According to LAK on r²SCAN geometries, an H atom (neighbours Ga at 1.56 Å (which has 3 O); nearest O at 2.76 and 2.79 Å) at an O vacancy holding one H (charge 0; as H on metal; the missing O was bonded to 1 In, 1 Ga and 2 Zn; nearest metals Ga at 1.9 Å, Zn at 2.4 Å, Zn at 2.5 Å, In at 2.9 Å and Ga at 3.4 Å) in amorphous InGaZnO4 (cooled at 270 K/ps) (remark: not checked against measurements; a learned potential made the glass; this form is never the stable one in HSE06) has an isotropic hyperfine constant A_iso of ¹H of 4.6 MHz, a ¹H A-tensor principal value (smallest by absolute value) of 3.1 MHz, a ¹H A-tensor principal value (middle by absolute value) of 3.3 MHz and a principal ¹H hyperfine coupling constant of greatest magnitude of 7.3 MHz.